Simulation summary

[optPBE-vdW] intermetallic Ca3Ag7Zn2 [C2/m]: density of states within about 0.4 eV of the Fermi level = 0.488 states/eV per atom
[HSE12s] titanium tantalum niobium carbide (Ti3Ta4NbC4) [P3m1]: density of states within about 0.4 eV of the Fermi level = 0.461 states/eV per atom
[rev-vdW-DF2] ordered W0.75Mo0.25SeTe [Pm]: density of states within about 0.4 eV of the Fermi level = 0.300 states/eV per atom
[DFT-HSE06] palladium boride (Pd3B) [Pnma], substitutional silver impurity at the palladium site (14-fold site), Ag doping level: 4.17%: density of states within about 0.4 eV of the Fermi level = 0.276 states/eV per atom
[DFT-r2SCAN] Ni2B [I4/mcm], Cl substituting for B, 1 in 8: density of states within about 0.4 eV of the Fermi level = 0.571 states/eV per atom
[DFT-r2SCAN] intermetallic Ba2AgZn3Sn4 [P-4m2], neutral tin self-interstitial, 30 atoms/cell: density of states within about 0.4 eV of the Fermi level = 0.265 states/eV per atom
[r²SCAN+SOC] intermetallic Zr2V3Cr [R-3m], substitutional tantalum impurity at the vanadium site, sublattice concentration 1/12: density of states within about 0.4 eV of the Fermi level = 1.326 states/eV per atom
[DFT-PBEsol] Ti2CoCu3Al2 [Pm], Hg substituting for Al (5-fold site), 1 in 8: density of states within about 0.4 eV of the Fermi level = 0.700 states/eV per atom
[SOGGA] Ti6CoS2 [P31m], neutral Ti vacancy (11-fold site), 27-atom cell: density of states within about 0.4 eV of the Fermi level = 0.867 states/eV per atom
[DFT-r2SCAN] D024 TiPd3, substitutional gold impurity at the palladium site (site 1 of 2), sublattice concentration 1/36: density of states within about 0.4 eV of the Fermi level = 0.513 states/eV per atom
[DFT-PBEsol] LaPdTl [P31m], neutral La-on-Pd antisite (9-fold site), 27-atom cell: density of states within about 0.4 eV of the Fermi level = 0.693 states/eV per atom
[r²SCAN+SOC] intermetallic SrAu2In [R-3m]: density of states within about 0.4 eV of the Fermi level = 0.439 states/eV per atom
[DFT-HSE06] intermetallic CaAu7 [Fm-3m], neutral gold self-interstitial, 32 atoms/cell: density of states within about 0.4 eV of the Fermi level = 0.244 states/eV per atom
[DFT-r2SCAN] intermetallic LaAg3Al [I4mm], substitutional tin impurity at the aluminum site, sublattice concentration 1/5: density of states within about 0.4 eV of the Fermi level = 0.602 states/eV per atom
[SCAN] ordered Mg4.5Cd0.5Au3 [P-31m], dopants on mutually distant sites: density of states within about 0.4 eV of the Fermi level = 0.314 states/eV per atom
[DFT-HSE06] palladium nickel selenide (PdNi5Se8) [I-4m2], neutral vacancy on the selenium sublattice (next to 4 Ni), 28 atoms/cell: density of states within about 0.4 eV of the Fermi level = 0.344 states/eV per atom